Simulation summary

| Crystal | System | Theory | Remark | Mass-weighted displacement ΔQ between charge states +3 and +2 [amu^½ Å] | Maximum displacement of any atom between the q = +3 and q = +2 geometries [Å] |
|---|---|---|---|---|---|
| baddeleyite (zirconium(IV) oxide) | S-for-O substitution, O site with Zr coordination number 3 and average bond distance 2.09 Å, supercell moment 1 μB for charge +3, 0 μB for charge +2, metastable atomic arrangement for charge +2 | r²SCAN | it has rearranged away from the named sites; one charge is never the lowest (negative U) | 2.26 | 0.23 |